Computed values

gas-phase dissociation AgCp⁺ → Ag + Cp⁺; ωB97M-V//ωB97X-D3(BJ) (remark: not checked against measurements); dissociation energy at 0 K: 2.80 eV
the gas-phase dissociation ZrF2Cl2⁺ → ZrF2Cl⁺ + Cl; ωB97M-V//ωB97X-D3(BJ) (remark: not checked against measurements); dissociation energy at 0 K: 1.51 eV
gas-phase dissociation Cu(acac)(CNMe)⁺ → Cu(acac)⁺ + CNMe, CNMe: methyl isocyanide, acac: acetylacetonato; ωB97M-V//ωB97X-D3(BJ) (remark: not checked against measurements; the double hybrid and the other functionals disagree); dissociation energy at 0 K: 2.50 eV
the gas-phase dissociation ZrF4(NCMe)⁻ → ZrF4⁻ + MeCN, NCMe: acetonitrile; ωB97M-V//ωB97X-D3(BJ) (remark: not checked against measurements); dissociation energy at 0 K: 0.85 eV
gas-phase dissociation Mo(MeCp)(CO)(NO)⁺ → Mo(MeCp)(CO) + NO⁺; ωB97M-V//ωB97X-D3(BJ) (remark: not checked against measurements; far from the other functionals; the double hybrid and the other functionals disagree; a ground state's spin is unsure); dissociation energy at 0 K: 5.45 eV
gas-phase dissociation SiHMe⁻ → SiH + CH3⁻; ωB97M-V//ωB97X-D3(BJ) (remark: not checked against measurements); dissociation energy at 0 K: 3.74 eV
CrOF4⁻(g) → CrOF3⁻(g) + F(g); ωB97M-V//ωB97X-D3(BJ) (remark: not checked against measurements; far from the other functionals); dissociation energy at 0 K: 3.04 eV
gas-phase dissociation Mo(Me-amd)2⁻ (rearranged) → Mo(Me-amd) + Me-amd⁻, Me-amd: N,N'-dimethylacetamidinato; ωB97M-V//ωB97X-D3(BJ) (remark: not checked against measurements; the ion is at best metastable); dissociation energy at 0 K: 2.32 eV
the gas-phase dissociation NbF2Cl⁺ → NbFCl + F⁺; ωB97M-V//ωB97X-D3(BJ) (remark: not checked against measurements); dissociation energy at 0 K: 14.96 eV
gas-phase bond cleavage in WCl2(NH2)⁻ yielding WCl(NH2) + Cl⁻; ωB97M-V//ωB97X-D3(BJ) (remark: not checked against measurements; a ground state's spin is unsure); dissociation energy at 0 K: 2.09 eV
the gas-phase dissociation Pd(OH)2⁺ → Pd(OH)⁺ + OH; ωB97M-V//ωB97X-D3(BJ) (remark: not checked against measurements); dissociation energy at 0 K: 1.59 eV
gas-phase dissociation ZrMeF⁻ → ZrMe + F⁻; ωB97M-V//ωB97X-D3(BJ) (remark: not checked against measurements; a ground state's spin is unsure); dissociation energy at 0 K: 4.20 eV
the gas-phase dissociation SeO(OH)2⁻ (in loosely held pieces) → SeO(OH)⁻ + OH; ωB97M-V//ωB97X-D3(BJ) (remark: not checked against measurements); dissociation energy at 0 K: 3.21 eV
gas-phase dissociation SiCpH3⁻ → SiH3 + Cp⁻; ωB97M-V//ωB97X-D3(BJ) (remark: not checked against measurements; the ion is at best metastable); dissociation energy at 0 K: 0.61 eV
RuI⁺ → I⁺ + Ru (gas phase); ωB97M-V//ωB97X-D3(BJ) (remark: not checked against measurements; includes a large, rough spin-orbit shift; an atom's spin-orbit lowering may be too small); dissociation energy at 0 K: 5.05 eV
gas-phase dissociation MoOCl(OiPr)⁺ → MoCl(OiPr)⁺ + O; ωB97M-V//ωB97X-D3(BJ) (remark: not checked against measurements); dissociation energy at 0 K: 5.79 eV